Calculated properties

Within rigid-ion Morse (force field), Ruddlesden-Popper TiSr$_2$O$_4$ (+1% biaxial strain in the (110) plane) is found to have a strain-induced change in total energy of 2.189 meV per atom and a mean biaxial stress (tension positive) of 2.486 GPa. Ga$_3$In$_3$P$_4$Sb$_2$ [P3m1] (+1.5% shear strain between [11-20] and [1-100]) was studied in r²SCAN+rVV10, where its strain-induced change in total energy equals 0.679 meV per atom and its τ equals 0.568 GPa. Within GAM, Zn$_2$La$_2$PSbO$_2$ [P4mm] (+1.5% uniaxial strain along [100]) is found to have a strain-induced change in total energy of 1.347 meV per atom and a σ$_{uniaxial}$ (tensile > 0) of 1.684 GPa. In3Ga2P4Sb [R3m] (+1.6% biaxial strain in the (0001) plane) was studied in PET-OMAD-S (machine-learned potential), where its strain-induced change in total energy equals 4.669 meV per atom and its mean biaxial stress (tension positive) equals 1.833 GPa. Li$_3$N [Pm-3m] (-2% uniaxial strain along [001]) was studied in WC, where its strain-induced change in total energy equals 2.082 meV per atom and its σ$_{uniaxial}$ (tensile > 0) equals -2.378 GPa. Within EAM (force field), CuAl2-type NiTa$_2$ [I4/mcm] (+3% biaxial strain in the (001) plane, other dimensions held) is found to have a strain-induced change in total energy of 34.37 meV per atom and a mean biaxial stress (tension positive) of 11.32 GPa. SnHg$_2$SiAs$_4$ [I-4] (+2% biaxial strain in the (001) plane, other dimensions held) was studied in SG4, where its strain-induced change in total energy equals 8.196 meV per atom and its mean biaxial stress (tension positive) equals 2.439 GPa. Within r²SCAN, K2CdSnS4 [C2] (+1.6% uniaxial strain along [010], other dimensions held) is found to have a strain-induced change in total energy of 0.459 meV per atom and a σ$_{uniaxial}$ (tensile > 0) of 0.318 GPa. La2InGa3Al4 [Amm2] (-1.6% uniaxial strain along [001]) was studied in SevenNet-l3i5 (machine-learned potential), where its strain-induced change in total energy equals 0.918 meV per atom and its σ$_{uniaxial}$ (tensile > 0) equals -0.845 GPa. Within r²SCAN, SiO2 [I-42d] (+3% uniaxial strain along [110], other dimensions held) is found to have a strain-induced change in total energy of 2.309 meV per atom and a σ$_{uniaxial}$ (tensile > 0) of 1.665 GPa. Zn6SeSTe4 [I222] (-1.6% biaxial strain in the (010) plane) was studied in Stillinger-Weber (force field) (remark: doubtful: it relaxed to a cell whose proportions differ from the given one's by over 8%), where its strain-induced change in total energy equals 3.844 meV per atom and its mean biaxial stress (tension positive) equals -1.636 GPa. tetragonal zircon VBiO$_4$ (-0.8% uniaxial strain along [100]) was studied in r²SCAN, where its strain-induced change in total energy equals 0.511 meV per atom and its σ$_{uniaxial}$ (tensile > 0) equals -1.455 GPa. Ga$_2$In$_2$Se$_3$Te [Cm] (-1% biaxial strain in the (100) plane) was studied in r²SCAN+D3(BJ), where its strain-induced change in total energy equals 1.731 meV per atom and its mean biaxial stress (tension positive) equals -0.997 GPa. ZnSnSb2 [I-42d] (-0.75% biaxial strain in the (110) plane) was studied in r²SCAN+SOC, where its strain-induced change in total energy equals 1.033 meV per atom and its mean biaxial stress (tension positive) equals -0.720 GPa. Within r²SCAN, Nb$_2$SnO$_6$ [C2/c] (-2.4% uniaxial strain along [100]) is found to have a strain-induced change in total energy of 3.430 meV per atom and a σ$_{uniaxial}$ (tensile > 0) of -3.487 GPa. Within PET-OMAD-S (machine-learned potential), AlSc$_6$N$_7$ [Immm] (-1.6% biaxial strain in the (001) plane) is found to have a strain-induced change in total energy of 8.460 meV per atom and a mean biaxial stress (tension positive) of -8.135 GPa.